{"compound": "Sr2PtCu3Ge4", "space_group": "C222", "system": "Al substituting for Ge (site 3 of 3), 1 in 12", "method": "hybrid DFT (HSE06)", "density of states within about 0.4 eV of the Fermi level [states/eV per atom]": 0.327}
{"compound": "In₃Te₄", "space_group": "R-3m", "method": "r2SCAN+rVV10", "density of states within about 0.4 eV of the Fermi level [states/eV per atom]": 0.223}
{"compound": "Zr2VCo3", "space_group": "R-3m", "method": "hybrid DFT (HSE06)", "density of states within about 0.4 eV of the Fermi level [states/eV per atom]": 0.548, "shear modulus (Hill average) [GPa]": 84.53, "Young's modulus (Hill average) [GPa]": 220.5, "elastic constant C11 [GPa]": 344.1, "elastic constant C12 [GPa]": 83.50, "elastic constant C13 [GPa]": 117.5}
{"compound": "Ni6BSi2", "space_group": "P31m", "system": "neutral Ni vacancy (12-fold site), 27-atom cell", "method": "AM05", "density of states within about 0.4 eV of the Fermi level [states/eV per atom]": 0.480}
{"compound": "Mg₄Rh₂AuCu", "space_group": "R-3m", "method": "MS-B86bl", "density of states within about 0.4 eV of the Fermi level [states/eV per atom]": 0.367}
{"compound": "WNi₇", "space_group": "P-6m2", "system": "neutral Ni-site vacancy (site 1 of 3), periodic cell with 24 atoms", "method": "HISS", "remark": "doubtful: the average over energy may be far from the value at the Fermi level itself, and can even change the other way", "density of states within about 0.4 eV of the Fermi level [states/eV per atom]": 0.444}
{"compound": "ordered V₂In₀.₅Al₀.₅C", "space_group": "P-6m2", "system": "neutral C-site vacancy, periodic cell with 32 atoms", "method": "DFT-PBEsol", "density of states within about 0.4 eV of the Fermi level [states/eV per atom]": 0.679}
{"compound": "Sc₅N₄", "space_group": "R-3m", "system": "P substitutional on N (site 1 of 2), x_P = 25%", "method": "LAK", "density of states within about 0.4 eV of the Fermi level [states/eV per atom]": 0.316}
{"compound": "SrCa₅Ag₆", "space_group": "P2/m", "system": "neutral Ca-site vacancy (site 1 of 3), periodic cell with 24 atoms", "method": "HSE12s", "density of states within about 0.4 eV of the Fermi level [states/eV per atom]": 0.513}
{"compound": "Sr₂PtZn₇", "space_group": "C222", "system": "Ni substitutional on Zn (site 4 of 5), 1 out of 21", "method": "DFT-PBEsol", "density of states within about 0.4 eV of the Fermi level [states/eV per atom]": 0.485}
{"compound": "Pd4Ni2Ge2Si", "space_group": "Amm2", "method": "DFT (r2SCAN)", "density of states within about 0.4 eV of the Fermi level [states/eV per atom]": 0.267}
{"compound": "PtPd₁₂In₃", "space_group": "P4/mmm", "system": "Hg substitutional on In (site 1 of 2), 1 out of 6", "method": "DFT (r2SCAN)", "density of states within about 0.4 eV of the Fermi level [states/eV per atom]": 0.925}
{"compound": "zinc blende Sn₀.₅Ge₀.₅", "method": "DFT-PBEsol", "density of states within about 0.4 eV of the Fermi level [states/eV per atom]": 0.070}
{"compound": "Sc₃Hf₉Al₂₂Ga₂", "space_group": "P1", "system": "two solute atoms far from each other", "method": "r2SCAN+SOC", "density of states within about 0.4 eV of the Fermi level [states/eV per atom]": 0.329}
{"compound": "RuIr6Ga", "space_group": "P4/mmm", "system": "Hg substituting for Ga, 1 in 4", "method": "r2SCAN+SOC", "density of states within about 0.4 eV of the Fermi level [states/eV per atom]": 0.726}
{"compound": "Ir₆CoGa₅", "space_group": "Immm", "method": "DFT (LDA)", "density of states within about 0.4 eV of the Fermi level [states/eV per atom]": 0.600, "spin polarisation near the Fermi level [%]": -44.03, "largest spin moment on one atom [μB]": 1.617}
{"compound": "RbCuTe₃", "space_group": "C2/c", "system": "Zn substitutional on Cu, 1 out of 6", "method": "rev-vdW-DF2", "remark": "doubtful", "density of states within about 0.4 eV of the Fermi level [states/eV per atom]": 0.392}
{"compound": "TaWSSe₃", "space_group": "P-6m2", "system": "neutral Se-site vacancy (site 3 of 3), periodic cell with 36 atoms", "method": "hybrid DFT (HSE06)", "density of states within about 0.4 eV of the Fermi level [states/eV per atom]": 0.345}
{"compound": "Co₂Pt₂NiAl₅", "space_group": "Amm2", "method": "HSE12", "density of states within about 0.4 eV of the Fermi level [states/eV per atom]": 0.193, "spin polarisation near the Fermi level [%]": 6.24, "largest spin moment on one atom [μB]": 1.533}
{"compound": "BaCa3Pd8", "space_group": "P3m1", "system": "Y substituting for Ca (next to 4 Ca and 12 Pd), 1 in 9", "method": "r2SCAN+SOC", "density of states within about 0.4 eV of the Fermi level [states/eV per atom]": 0.366}
{"compound": "CsK₂OsO₄", "space_group": "I-4m2", "system": "Ir substitutional on Os, 1 out of 4", "method": "r2SCAN+D3(BJ)-ATM", "density of states within about 0.4 eV of the Fermi level [states/eV per atom]": 0.315, "spin polarisation near the Fermi level [%]": 95.56, "net spin moment of the cell [μB]": 5, "largest spin moment on one atom [μB]": 1.020}
{"compound": "AgCu₂", "space_group": "I4/mmm", "system": "neutral Ag-site vacancy, periodic cell with 27 atoms", "method": "DFT (r2SCAN)", "density of states within about 0.4 eV of the Fermi level [states/eV per atom]": 0.286}
{"compound": "YB₄", "space_group": "P4/mbm", "system": "Ca substitutional on Y, 1 out of 8", "method": "optB88-vdW", "density of states within about 0.4 eV of the Fermi level [states/eV per atom]": 0.124}
{"compound": "AlMoCN", "space_group": "P3m1", "system": "neutral C-site vacancy, periodic cell with 36 atoms", "method": "DFT (r2SCAN)", "density of states within about 0.4 eV of the Fermi level [states/eV per atom]": 0.375}